1. CsCu$_{4}$Se$_{3}$ (P4/mmm), neutral V$_{\mathrm{Cs}}$ center, 32 atoms/cell: r²SCAN average outward breathing displacement of the defect's nearest neighbours 0.010 angstrom, maximum host-atom displacement Δr$_{max}$ 0.029 angstrom
2. ZrS$_{2}$I$_{2}$, As$_{\mathrm{S}}$ center (site 2 of 2) in a sheet, on 1 of 12 sublattice sites: r2SCAN+rVV10 ionization energy 5.75 eV